First-principles data

When Ge3Te4 [C2/m] (temperature: 300, mass of: Ge, mass: 145.0) is calculated with Boltzmann equation in r2SCAN+rVV10, with Ge's mass set to 145 (remark: without scattering by electrons; metallic, and in good metals electrons carry most of the heat; the lattice part leaves out scattering by electrons, so may be too high), the r2SCAN Boltzmann-transport lattice thermal conductivity κ_lat at 300 K, averaged over x, y and z, with the mass of one element artificially changed is 1.15 W/(m K), the lattice thermal conductivity along the most conductive direction at 300 K (BTE, r2SCAN, atomic mass of one element changed) is 1.80 W/(m K), the lowest directional κL at 300 K (r2SCAN, phonon BTE, mass of one element altered) is 0.50 W/(m K), the κ_lat anisotropy ratio (max/min) at 300 K from the r2SCAN phonon BTE with mass substitution on a single element is 3.61, the mean phonon thermal conductivity of the isotopically pure crystal at 300 K from the Boltzmann transport equation in r2SCAN, with the mass of one element altered is 1.16 W/(m K) and the κL along a at 300 K (BTE, r2SCAN, one element's mass modified) is 0.65 W/(m K).
When HgZn2Te3 [Imm2] (temperature: 300, mass of: Hg, mass: 65.4) is calculated with Boltzmann equation in r2SCAN, with Hg's mass set to 65.4, the r2SCAN Boltzmann-transport lattice thermal conductivity κ_lat at 300 K, averaged over x, y and z, with the mass of one element artificially changed is 4.24 W/(m K), the lattice thermal conductivity along the most conductive direction at 300 K (BTE, r2SCAN, atomic mass of one element changed) is 4.71 W/(m K), the lowest directional κL at 300 K (r2SCAN, phonon BTE, mass of one element altered) is 3.95 W/(m K), the κ_lat anisotropy ratio (max/min) at 300 K from the r2SCAN phonon BTE with mass substitution on a single element is 1.19, the mean phonon thermal conductivity of the isotopically pure crystal at 300 K from the Boltzmann transport equation in r2SCAN, with the mass of one element altered is 4.30 W/(m K) and the average frequency-normalised phonon broadening at 300 K from Boltzmann transport in r2SCAN with a modified mass for one element is 1.98 %.
When La3GaO6 [Cmc21] (temperature: 300, mass of: Ga, mass: 300.0) is calculated with Boltzmann equation in r2SCAN, with Ga's mass set to 300, the r2SCAN Boltzmann-transport lattice thermal conductivity κ_lat at 300 K, averaged over x, y and z, with the mass of one element artificially changed is 3.08 W/(m K), the lattice thermal conductivity along the most conductive direction at 300 K (BTE, r2SCAN, atomic mass of one element changed) is 3.81 W/(m K), the lowest directional κL at 300 K (r2SCAN, phonon BTE, mass of one element altered) is 2.34 W/(m K), the κ_lat anisotropy ratio (max/min) at 300 K from the r2SCAN phonon BTE with mass substitution on a single element is 1.63, the mean phonon thermal conductivity of the isotopically pure crystal at 300 K from the Boltzmann transport equation in r2SCAN, with the mass of one element altered is 3.09 W/(m K) and the average frequency-normalised phonon broadening at 300 K from Boltzmann transport in r2SCAN with a modified mass for one element is 2.64 %.
We ran Boltzmann equation in r2SCAN+rVV10, with Hg's mass set to 112.4 on HgCd3S4 [P-43m] (temperature: 300, mass of: Hg, mass: 112.4) and found that its r2SCAN Boltzmann-transport lattice thermal conductivity κ_lat at 300 K, averaged over x, y and z, with the mass of one element artificially changed is 2.59 W/(m K), its lattice thermal conductivity along the most conductive direction at 300 K (BTE, r2SCAN, atomic mass of one element changed) is 2.59 W/(m K), its lowest directional κL at 300 K (r2SCAN, phonon BTE, mass of one element altered) is 2.59 W/(m K), its κ_lat anisotropy ratio (max/min) at 300 K from the r2SCAN phonon BTE with mass substitution on a single element is 1.00, its mean phonon thermal conductivity of the isotopically pure crystal at 300 K from the Boltzmann transport equation in r2SCAN, with the mass of one element altered is 2.62 W/(m K) and its average frequency-normalised phonon broadening at 300 K from Boltzmann transport in r2SCAN with a modified mass for one element is 2.24 %.